Calculated properties

r2SCAN meta-GGA predicts that tetragonal NaLiSrGeS4 in I-4, tetragonal has a Debye temperature from elastic constants of 299.3 K.
PET-OMAD-S (machine-learned potential) predicts that cubic Nb6PtAu in Pm-3, cubic has a Debye temperature from elastic constants of 313.1 K.
SevenNet-0 (machine-learned potential) gives monoclinic Pd3Sb4 in C2/m, monoclinic a Debye temperature from elastic constants of 138.9 K.
PET-OMat-S (machine-learned potential) predicts that tetragonal Te5Se3 in I4/mmm, tetragonal has a Debye temperature from elastic constants of 159.9 K.
SevenNet-l3i5 (machine-learned potential) predicts that Ti5CoIn2N2 in I4/mmm (remark: not the ground state) has a Debye temperature from elastic constants of 379.2 K.
Tersoff (force field) gives zinc-blende Si0.5Ge0.5 a Debye temperature from elastic constants of 453.0 K.
PET-OMat-S (machine-learned potential) predicts that GaAl4As5 in Cm has a Debye temperature from elastic constants of 368.3 K.
PET-OMat-S (machine-learned potential) gives rhombohedral Pb4Sn4S4TeSe3 in R3m, rhombohedral a Debye temperature from elastic constants of 173.0 K.
SevenNet-l3i5 (machine-learned potential) gives NbMoIr2Si2 in Pmc21 a Debye temperature from elastic constants of 318.5 K.